DFT results

SiH₂(CH₃)₂(ads) → SiH(CH₃)₂(ads) + H(ads) on the Cu(111) surface
functional: rev-vdW-DF2
d(Si–H) at the transition state for the bond being cleaved: 1.96 Å
abs(ν_imag) at the TS, rigid slab: 468 1/cm
net Bader charge of the adsorbate at the transition state: -0.01 e
ZPE(TS) − ZPE(reactant state): -0.07 eV

elementary step SiH₄* + Br* → SiH₃* + HBr* on C49-phase TiSi₂(021) with Si termination (axis order a < c < b)
functional: rev-vdW-DF2
remark: DFT didn't follow the whole path
d(Si–H) at the transition state for the bond being cleaved: 2.13 Å
hydrogen-bromine distance in the activated complex (bond being formed): 1.74 Å
abs(ν_imag) at the TS, rigid slab: 545 1/cm
net Bader charge of the adsorbate at the transition state: -0.43 e
ZPE(TS) − ZPE(reactant state): -0.13 eV

H atom transfer from adsorbed SiH₃CH₃ to the Si-terminated (112) surface of tetragonal WSi₂, leaving SiH₂CH₃*
functional: rev-vdW-DF2
d(Si–H) at the transition state for the bond being cleaved: 1.67 Å
abs(ν_imag) at the TS, rigid slab: 207 1/cm
net Bader charge of the adsorbate at the transition state: -0.21 e
ZPE(TS) − ZPE(reactant state): -0.08 eV